First-principles data

Calculations on H<sub>4</sub>CoO<sub>2</sub>BrCl (space group Cm) (spin polarisation off) with PBE yield an atomic volume of 12.8 Å^3/atom.